With ωB97M-V//r2SCAN+rVV10, we obtain for AsH3 adsorption on chlorinated monoclinic HfO2(-111) bearing 2.3 μ1-Cl and 6.9 μ2-Cl per nm² (associative (non-dissociative) adsorption at 0.76 nm⁻²) (remark: not checked against measurements) an E_slab+ads − E_slab − E_ads,free of -0.27 eV.

With binary-encounter-Bethe (BEB) theory on Hartree-Fock orbitals with an ωB97M-V threshold, we obtain for gaseous AlF3(py) (name: trifluoro(pyridine)aluminium) (remark: not checked against measurements) a total electron-impact ionization cross section at 100 eV of 15.0 Å², a total electron-impact ionization cross section at 200 eV of 13.0 Å², a total electron-impact ionization cross section at 500 eV of 8.11 Å² and a total electron-impact ionization cross section at 1000 eV of 5.05 Å².

Calculations on Mo(111) with one top-layer Mo atom replaced by Br (Br moves off-site on relaxation) with r2SCAN+rVV10 on rescaled rev-vdW-DF2 geometries (remark: the same calculation in rev-vdW-DF2 missed its lab check on pure metals; metastable, as the impurity lies lower away from the site) yield a substitutional formation energy E_f (μ_Br from gaseous HBr minus 1/2 H2, μ_Mo from bulk solid Mo) of -1.68 eV and a seg. energy (ref. like site at depth 5.2 Å, negative favors this site) of -5.98 eV.

With HSE06+D3(BJ)//r2SCAN+rVV10, we obtain for a 6-atom Ni cluster on monolayer 1T-HfS2 (unreacted with the surface) (remark: the same calculation in r2SCAN+rVV10 missed its lab check; a larger cell may hold a lower, longer shape; rests on an intact structure that is metastable against reacting with the surface; the program warned about an electronic state; the flat form isn't level) an energy of the heaped or upright form less the flat-lying form of 0.81 eV.

Calculations on HCOOH* → HCO* + OH* on CO-precovered Ru(0001) (9.8 CO/nm²) (simulation cell of 1.02 nm² in the surface plane) with harmonic transition-state theory on RPBE//rev-vdW-DF2 (remark: the barrier may be too high, as the path starts above the reactants' lowest state; any barrier to entering the layer is left out) yield a log10(reaction probability per collision from the gas) at 300 °C, site blocking by the layer ignored of -18.1.

Calculations on gaseous CH3C(O)CHC(CH3)N with ωB97M-V//ωB97X-D3(BJ) (remark: not checked against measurements) yield an AIE (cation rearranges) of 5.66 eV.

Calculations on platinum incorporated at one Si lattice site 4.1 Å beneath the NbSi2(10-12) surface (Si-terminated) with rev-vdW-DF2 (remark: this method missed its lab check on pure metals) yield a substitution energy of Pt for Si relative to bulk Pt and bulk Si of 1.10 eV.

Calculations on initially bare NiSi(010), in the setting Pnma, whose b is the shortest axis, after adsorbing 7.1 H per nm² (1.13 nm² cell) with r2SCAN+rVV10 (remark: a rebuilt layer, which a real surface needn't reach; the starting surface has a lower form) yield a mean net atomic charge (Bader) of added H with 1 Si neighbours of -0.67 e and an average H–Si bond length of added H bonded to 1 Si of 1.495 angstrom.

With HISS, we obtain for one added water molecule (whole or as two hydroxyls) in amorphous In-Ga-Zn oxide (In:Ga:Zn = 2:3:1) (remark: a learned potential made the glass; not checked against measurements, and a related check on crystals missed) a standard deviation over sites beside voids of the energy as two hydroxyls less that as the whole molecule of 0.38 eV.

Calculations on Ga-substituted wurtzite AlN (66.7% cation-site substitution) (no applied stress, one SQS realization with cell contents Ga32Al16N48) with r2SCAN+rVV10 yield a mean Bader net atomic charge on gallium of 1.67 e, a mean Bader net atomic charge on aluminum of 2.50 e and a mean Bader net atomic charge on nitrogen of -1.94 e.

Calculations on InAs (F-43m) with Te on 1.56% of the As sites (2.8×10²⁰ cm⁻³) (periodic array of neutral dopants, at the undoped r2SCAN+rVV10 lattice, no spin-orbit coupling) with LAK on r2SCAN geometries (remark: not checked against measurements; the sampled k-points may miss some valleys) yield an EF − E_CBM of the pure host at equal electron concentration with a homogeneous compensating background charge of 1.072 eV.

Calculations on I⁻ formation from gaseous GaI3 by electron-induced ion-pair dissociation, leaving GaI2⁺ with CCSD(T)//ωB97X-D3(BJ) (remark: not checked against measurements) yield a thermodynamic threshold (T = 0 K) of 7.16 eV.

Calculations on the gas-phase dissociation HfCpBr2 → HfBr2 + Cp with ωB97M-V//ωB97X-D3(BJ) (remark: not checked against measurements; spin-contaminated) yield a bond dissociation energy at 0 K of 4.60 eV.

With rev-vdW-DF2, we obtain for the Ta(HCl)NCl adsorbate on an ε-TaN(10-11) slab with N termination (remark: some starts fell apart, so it may be short-lived) a net adsorbate charge (Bader partitioning of the electron density) of -0.24 e, a ΔΦ_ads at an area of 1.12 nm² per adsorbate of -0.88 eV and a highest harmonic wavenumber of the adsorbate of 2590 1/cm.

Calculations on the splitting of adsorbed CH3NH2 into adsorbed CH3NH and one hydrogen adatom on the silicon-terminated (210) face of HfSi (axis lengths b < c < a) with harmonic transition-state theory on r2SCAN+rVV10//rev-vdW-DF2 (remark: the same calculation in rev-vdW-DF2 missed its lab check on barriers) yield a lg(k_fwd/s⁻¹) at 200 °C of 1.9, a lg(k_fwd/s⁻¹) at 300 °C of 3.8, a lg(k_fwd/s⁻¹) at 400 °C of 5.1, a 300 °C reverse rate constant per site at unit coverages, log10(k/s⁻¹) of 7.1 and a common logarithm of the reaction probability per molecule striking the surface from the gas at 300 °C of -0.1.

With LAK on r2SCAN+rVV10 geometries, we obtain for 2H-WSe2 (P63/mmc) with Nb on 4.17% of the W sites (6.7×10²⁰ cm⁻³) (bulk layered crystal, periodic array of neutral dopants, at the undoped r2SCAN+rVV10 lattice, no spin-orbit coupling) (remark: not checked against measurements; the sampled k-points may miss some valleys) an EV − EF of 0.273 eV and an E_CBM − EF of 1.432 eV.